First-principles data

Mo3Se3I [R-3] | DFT (r2SCAN) | volume 23.3 Å³ per atom
CsNa(BF4)2 [R-3] | DFT (r2SCAN) | electron density of states mass 0.59 m_e | effective density of conduction states at 300 K 1.1e+19 per cm³ | distance to the next conduction band 1.93 eV | hole mass 24 m_e | hole density of states mass 28 m_e | effective density of valence states at 300 K 3.7e+21 per cm³
SrEuCmNbO6 [P-1] | DFT (r2SCAN) (remark: One compound that might be among its lowest competing phases, Eu5Cm11O24 (structure by analogy, space group P1, with 40 atoms in its primitive cell), went uncalculated, so the energy above the hull may be too low) | energy above hull 10 meV/atom
Ho4LiGe4 [Pnma] | DFT (r2SCAN) (remark: 4f levels left out) | calculated band gap 0.00 eV
ErRbP2O7 [P21/c] | DFT (r2SCAN) | electron mass (at 13° from [10−1]) 0.51 m_e | electron mass (along b) 0.53 m_e | electron mass (at 6° from [101]) 0.56 m_e
Cu4Sc2YSi4 [Immm] | DFT (r2SCAN) | plasma frequency 3.13 eV | rms Fermi velocity 5.28 ×10⁵ m/s | resistivity times mean free path 28.7 ×10⁻¹⁶ Ω m² | lowest plasma frequency 2.43 eV | highest plasma frequency 3.69 eV | resistivity times mean free path along best axis 22.6 ×10⁻¹⁶ Ω m²
La6GeAs2Se3 [C2/m] | r2SCAN+rVV10 | interband ε2 (3 eV) 7.2 | interband ε2 (5 eV) 7.9
Zr6C3ON2 [C2/m] | DFT (r2SCAN) | shear modulus 164 GPa | Young's modulus 400 GPa | Poisson ratio 0.22 | density 6.89 g/cm³ | hydrostatic bulk modulus 236 GPa | universal anisotropy index 0.06
C14H17IO3 [P-1] | r2SCAN+rVV10 | energy above hull 197 meV/atom | cohesive energy 4.69 eV/atom | density 1.76 g/cm³ | formation energy with spin-orbit coupling -0.185 eV/atom
YTi2Pt2In3 [Amm2] | DFT (r2SCAN) | mean interband ε2 from 800 to 2500 nm 42
CaMn2Si2 [I4/mmm] | DFT (r2SCAN) | unscreened plasma energy of free electrons 1.78 eV | lowest plasmon 15.81 eV | sunlight absorbed by an opaque piece 54 % | daylight through a 10 nm film 21 % | width of hyperbolic range 0.00 eV | mean interband ε2 from 800 to 2500 nm 11
FeCaAsF [P4/nmm] | DFT (r2SCAN) | electron mass (in the ab plane) 2.0 m_e | electron mass (along c) 33 m_e